crystal; case; theory; remark; ¹⁷O quadrupolar coupling constant C_Q [MHz]
amorphous InGaZnO4 of low density (4.75 g/cm³); "O atom (bonded to 2 In and 1 Ga; 3.52 Å from the defect) at an O vacancy holding one H (charge -1; as H on metal; the missing O was bonded to 3 In; nearest metals In at 2.0 Å, In at 2.6 Å, In at 2.9 Å, Zn at 3.1 Å and In at 3.6 Å)"; LAK on r²SCAN geometries; "such values missed their lab check; a learned potential made the glass; metals trap two of the electrons, and in HSE06 such forms are almost never as stable as charge +1"; -4.02
In-Ga-Zn oxide (amorphous, 4:2:3 metal atomic ratio); "O atom (bonded to 1 In, 1 Ga and 2 Zn; 3.54 Å from the defect) at interstitial H (charge -1; as a hydroxyl; nearest metals Zn at 2.4 Å, Zn at 2.6 Å, Ga at 2.7 Å, In at 2.8 Å and In at 2.8 Å)"; LAK on r²SCAN geometries; "such values missed their lab check; a learned potential made the glass; metals trap two of the electrons, and in HSE06 such forms are almost never as stable as charge +1"; -2.61